Simulation summary

RbInAs (space group C2/m) by r2SCAN+rVV10 => heat of formation -0.56 eV/atom